DFT results

K2MnS3 [Cmcm] by r²SCAN+rVV10 => mean Bader charge (K) 0.82 e, mean Bader charge (Mn) 1.27 e, mean Bader charge (S) -0.97 e
In4GeSb2Te [I-42m, no. 121] by r²SCAN+rVV10 => distance to the next valence band 0.00 eV
AgLaTeSe [P2_1/c, no. 14] by r²SCAN+rVV10 shifted to the HSE06 gap => calculated onset above band gap 0.08 eV, onset of direct absorption at 10 per μm 2.30 eV, direct absorption at 589 nm 3.9 per μm, efficiency of an ideal solar cell 0.5 μm thick by direct absorption 29.5 %
BiPd2Ba [Pmmn, no. 59] by r²SCAN+rVV10 => resistivity times mean free path along worst axis 57.2 ×10⁻¹⁶ Ω m²
RuVTa2 [Fm-3m, no. 225] by r2SCAN meta-GGA => unscreened plasma energy of free electrons 4.97 eV, lowest plasmon 16.03 eV, sunlight absorbed by an opaque piece 38 %, daylight through a 10 nm film 13 %, mean interband ε2 from 800 to 2500 nm 42
NiSc3 [Pnma, no. 62] by r2SCAN meta-GGA => unscreened plasma energy of free electrons 1.97 eV, least unscreened plasma energy over polarisations 1.73 eV, lowest plasmon 13.19 eV, plasmonic quality −ε1/ε2 at 633 nm 0.03, sunlight absorbed by an opaque piece 46 %, daylight through a 10 nm film 26 %
Ir12Ba2Si7 [P-6, no. 174] by r2SCAN meta-GGA => absorption of a small sphere in water (400 to 700 nm) 13 μm²/μm³, absorption of a small sphere in water (700 to 1350 nm) 4.1 μm²/μm³
GaY4CSb [Cmcm, no. 63] by r2SCAN meta-GGA => plasma frequency 1.31 eV, rms Fermi velocity 3.80 ×10⁵ m/s, resistivity times mean free path 115 ×10⁻¹⁶ Ω m², lowest plasma frequency 1.09 eV, highest plasma frequency 1.63 eV, resistivity times mean free path along best axis 84.0 ×10⁻¹⁶ Ω m²
NbYB4 [P6/mmm, no. 191] by r2SCAN meta-GGA => energy of formation -0.79 eV/atom
K2PaF7 (potassium heptafluoroprotactinate(V)) [C2/c, no. 15] by r2SCAN meta-GGA => electrons per atom (filled shells, K 3p) 6.0, band centre from the valence band top (filled shells, K 3p) -9.16 eV, electrons per atom (filled shells, Pa 6d) 1.3, band centre from the valence band top (filled shells, Pa 6d) -2.73 eV, electrons per atom (filled shells, Pa 5f) 1.3, band centre from the valence band top (filled shells, Pa 5f) -1.66 eV
Ba2CrThTe7 [Pnma] by r²SCAN+rVV10 => volume 33.9 Å³/atom
Fe2Zr13 [P-1, no. 2] by r2SCAN meta-GGA => energy of formation 0.04 eV/atom
(NH4)2CrO4 [C2/m] by r²SCAN+rVV10 => electron density of states mass 3.2 m_e, effective density of conduction states at 300 K 1.5e+20 per cm³, distance to the next conduction band 0.10 eV, hole mass 6.0 m_e, hole density of states mass 4.9 m_e, effective density of valence states at 300 K 2.8e+20 per cm³
AcNaTe2O8 [I-4, no. 82] by r2SCAN meta-GGA => distance to the next valence band 0.00 eV
FeBe5 [F-43m] by r2SCAN meta-GGA => unscreened plasma energy of free electrons 2.36 eV, lowest plasmon 20.21 eV, sunlight absorbed by an opaque piece 45 %, daylight through a 10 nm film 26 %, mean interband ε2 from 800 to 2500 nm 41
TiInPSe5 [C2/m, no. 12] by r²SCAN+rVV10 shifted to the HSE06 gap => refractive index at long wavelengths 3.06, electronic permittivity 9.35, refractive index at 589 nm 3.43, birefringence at long wavelengths 0.475, birefringence at 589 nm 0.693, onset of direct absorption at 1 per μm 1.18 eV